Simulation summary

formula  space group  theory  total magnetic moment per atom [μ_B/atom]
monoclinic V<sub>3</sub>Sr<sub>2</sub>O<sub>9</sub>  #9  r²SCAN+U  0.0
NiTeO4  P21/c  r²SCAN+U  0.0
orthorhombic V<sub>2</sub>O<sub>3</sub>F  #74  r²SCAN+U  0.5
LiCaUF8  I-4  r²SCAN+U  0.1
IrO(PO4)  C2/c  r2SCAN meta-GGA  0.2
cubic MnBa<sub>4</sub>Sb<sub>3</sub>O<sub>12</sub>  #229  r²SCAN+U  0.0
BaMnPF  P4/nmm  r2SCAN meta-GGA  0.0
BaSrMnWO₆  F4̄3m, #216  r²SCAN+U  0.0
monoclinic Os<sub>2</sub>La<sub>3</sub>O<sub>10</sub>  #12  r2SCAN meta-GGA  0.0
Suzuki-type MnNa<sub>6</sub>Cl<sub>8</sub>  -  r²SCAN+U  0.0
monoclinic MnO<sub>5</sub>Se  #15  r²SCAN+U  0.0
LTO NiLa<sub>2</sub>O<sub>4</sub>  -  r²SCAN+U  0.0
monoclinic Cr<sub>3</sub>RbO<sub>8</sub>  #12  r²SCAN+U  0.0
triclinic Ta<sub>2</sub>CuF<sub>12</sub>  #2  r²SCAN+rVV10  0.1
tetragonal Fe<sub>2</sub>BaSe<sub>4</sub>  #87  r2SCAN meta-GGA  0.0
tetragonal Cr<sub>5</sub>MgS<sub>8</sub>  #119  r2SCAN meta-GGA  1.1
rhombohedral Ag<sub>6</sub>SiF<sub>12</sub>  #148  r2SCAN meta-GGA  0.1
triclinic AuAs<sub>2</sub>F<sub>12</sub>  #2  r²SCAN+rVV10  0.0
Sr3RuO6  R-3  r2SCAN meta-GGA  0.2
Fe2AlGe  Fm-3m  r2SCAN meta-GGA  0.0
orthorhombic UNiO<sub>4</sub>  #74  r²SCAN+U  0.0
monoclinic CaN  #12  r2SCAN meta-GGA  0.0
trigonal IrFeSrO<sub>6</sub>  #149  r²SCAN+U  0.0
orthorhombic Mo<sub>4</sub>Gd<sub>4</sub>O<sub>11</sub>  #55  r²SCAN+U  0.0
NiMnTeO6  P42nm  r²SCAN+U  0.6
orthorhombic ZrCrAgS<sub>4</sub>  #74  r2SCAN meta-GGA  0.0
rhombohedral Pt<sub>3</sub>NiCaO<sub>8</sub>  #166  r²SCAN+U  0.0
orthorhombic CoSc<sub>3</sub>C<sub>4</sub>  #71  r2SCAN meta-GGA  0.0
monoclinic RuCa<sub>3</sub>O<sub>6</sub>  #14  r2SCAN meta-GGA  0.2
orthorhombic RuTi<sub>3</sub>O<sub>8</sub>  #71  r2SCAN meta-GGA  0.0
triclinic KNiH<sub>9</sub>C<sub>2</sub>O<sub>10</sub>  #2  r²SCAN+U  0.1
Bi12NiO20  C2  r²SCAN+U  0.1